Computed values

Formula & Space group & Case & Functional & Remark & Formation energy [eV/atom] & measured \\
\hline
Mn5Al & Cmmm & - & PET-OMat-S (machine-learned potential) & - & -0.11 & - \\
MnCdNi2 & I4/mmm & - & LDA & - & 0.12 & - \\
Rb2CaSnTe4 & I-42m & - & r²SCAN & - & -1.09 & - \\
ordered V6MoSi0.5Ge0.5 & Fm-3 & - & PBEsol & - & -0.22 & - \\
HfV3In2C2 & P3m1 & - & PET-OMAD-S (machine-learned potential) & - & -0.47 & - \\
C16H4Cl4As4 & P-1 & - & HSE06+D3(BJ) & doubtful: it includes the strain energy of another functional's geometry & 0.28 & - \\
RaCrS2 & P4/nmm & - & PBEsol & - & -1.25 & - \\
Co8Al & I4/mmm & spins ferromagnetic & PBEsol & - & -0.10 & - \\
SrIr2B2 & Fddd & - & LDA & doubtful: it includes the strain energy of another functional's geometry & -0.67 & - \\
W3NP & I4/mcm & - & HSE06 & doubtful: it includes the strain energy of another functional's geometry & 0.04 & - \\
Pb2IrO4 & I4/mmm & - & MACE-MPA-0 (machine-learned potential) & - & -0.96 & - \\
Ba2PdO3 & Immm & - & MACE-MPA-0 (machine-learned potential) & - & -2.06 & - \\
SrPtGe & P213 & - & PBEsol & - & -0.89 & - \\
LaRh6Ge4 & P-6m2 & - & r²SCAN & - & -0.79 & - \\
InGa3PNAs2 & Pmm2 & - & PET-OMAD-S (machine-learned potential) & - & -0.16 & - \\
SnNbMoS6 & P3m1 & - & HSE06 & doubtful: it includes the strain energy of another functional's geometry & -0.61 & - \\
Au2SiSe3 & Cmc21 & - & SCAN & - & -0.23 & - \\
RhAu4 & Immm & - & HSE06 & doubtful: it includes the strain energy of another functional's geometry & 0.12 & - \\
ordered Sn0.1875Ge0.4375Si0.375 & R3m & - & PBEsol & - & 0.08 & - \\
CrCo5 & Cmmm & - & MACE-MPA-0 (machine-learned potential) & - & 0.05 & - \\
Sc6As4SeS & C2 & - & PET-MAD-S 1.6 (machine-learned potential) & - & -1.76 & - \\
Ba2Y2Si2O & I4/mmm & - & r²SCAN & - & -1.44 & - \\
beta-MoB2 & R-3m & - & OFR2 & doubtful: it includes the strain energy of another functional's geometry & -0.44 & MoB2 (hexagonal, P6/mmm): formation enthalpy -96.2 kJ/mol, or -0.332 eV/atom (298 K) \\
PbCrF6 & R-3m & - & r²SCAN & - & -2.68 & - \\
Cu8Al & C2/m & - & LDA & doubtful: it includes the strain energy of another functional's geometry & -0.08 & - \\
ordered In0.5Al0.5P0.5Sb0.5 & P21/m & - & LDA & doubtful: it includes the strain energy of another functional's geometry & -0.12 & - \\
ZrCo6Ge4Si2 & P-6m2 & - & r²SCAN & - & -0.31 & - \\
Cr2RhCu & P4/mmm & - & r²SCAN & - & 0.09 & - \\
Na2CaBr4 & I4/mmm & - & r²SCAN & - & -1.96 & - \\
ordered YZrSe1.5S1.5 & Pm & - & LDA & doubtful: it includes the strain energy of another functional's geometry & -1.72 & - \\
C12H12Cl4N2Ni & P-1 & - & PET-OMat-S+D3(BJ) (machine-learned potential) & - & -0.26 & - \\
NaAg3HfTe4 & P-43m & - & HSE06 & doubtful: it includes the strain energy of another functional's geometry & -0.64 & - \\